DFT results

Compound & Space group & System & Functional & Remark & Result \\
\hline
La$_6$LiMg$_3$Sr$_2$ & I4mm, No. 107 & - & DFT-PBEsol & - & E$_f$ 0.05 eV per atom \\
Al$_2$SSi & I-42d, No. 122 & - & DFT-PBEsol & - & average electron effective mass 0.33 m_0 \\
CuFeTa$_4$ & P4/mcc, No. 124 & Fe-site Al, 1/4 substitution & MS-B86bl & - & mean density of states in a window of roughly ±0.4 eV centred on E$_F$ 0.977 states/eV per atom \\
Sn3SiO8 & Immm & neutral Sn vacancy (site 1 of 2), 36-atom cell & hybrid DFT (HSE06) & - & computed max. energy gap near E$_F$ 1.659 eV; computed gap between the highest occupied and lowest unoccupied levels 0.000 eV; net μ$_{spin}$ per cell 4 μB; largest local magnetic moment (spin contribution) 0.565 μB \\
CdHg2Zn3Te6 & Cm & neutral Zn vacancy (site 2 of 3), 36-atom cell, from the pure elements & r²SCAN+D3(BJ)-ATM+SOC & doubtful: it includes the strain energy of another functional's geometry & formation enthalpy 2.18 eV \\
C$_4$Si$_2$TaTi$_5$ & P-3m1, No. 164 & neutral vacant Si site, relative to the pure elements, supercell of 48 atoms & PET-MAD-S 1.6 (machine-learned potential) & - & formation enthalpy 1.98 eV \\
Hf8C3N4 & C2/m & Zr substituting for Hf (next to 1 C and 4 N), 1 in 16 & DFT (r2SCAN) & - & mean density of states in a window of roughly ±0.4 eV centred on E$_F$ 0.234 states/eV per atom \\
AsAuTe(001) surface & Pnma, No. 62 & thickness t = 8.6 Å & DFT-PBEsol & - & mean density of states in a window of roughly ±0.2 eV centred on E$_F$ 0.600 states/eV per atom \\